Calculated properties

formula & symmetry & case & theory & remark & impurity–vacancy binding energy (positive if attractive) [eV] \\
\hline
V2N & P-31m & Pd migration by the vacancy mechanism, on V's site, paired with a vacancy of V & RPBE on r²SCAN geometries & not checked against measurements & 0.40 \\
AuAl$_2$ (purple plague) & #225 & vacancy-mediated Ni diffusion, substitutional on the Al site, paired with V_Al & RPBE on r²SCAN geometries & not checked against measurements & 0.33 \\
VN (vanadium nitride) & #187 & vacancy-mediated Ir diffusion, substitutional on the N site, paired with V_N & RPBE on r²SCAN geometries & not checked against measurements; may not be converged with the cell's size; the host rearranges differently round the pair and the lone vacancy & 1.37 \\
NbSi$_2$ (niobium disilicide) & #180 & vacancy-mediated Rh diffusion, substitutional on the Nb site, paired with V_Nb & PBEsol on r²SCAN geometries & not checked against measurements & 0.31 \\
Ni$_3$Si (trinickel silicide) & #221 & vacancy-mediated vanadium diffusion, substitutional on the Ni site, paired with V_Ni & RPBE on r²SCAN geometries & not checked against measurements & 0.04 \\
TaN (tantalum nitride) & #187 & vacancy-mediated Sc diffusion, substitutional on the Ta site, paired with V_Ta & PBEsol on r²SCAN geometries & not checked against measurements & 0.53 \\
CoSi$_2$ (cobalt disilicide) & #225 & vacancy-mediated Ga diffusion, substitutional on the Si site, paired with V_Si & PBEsol on r²SCAN geometries & not checked against measurements; a structure wasn't relaxed in its final electronic state & 0.10 \\
RuAl (ruthenium aluminide) & #221 & vacancy-mediated Be diffusion, substitutional on the Ru site, paired with V_Ru & RPBE on r²SCAN geometries & not checked against measurements & 0.26 \\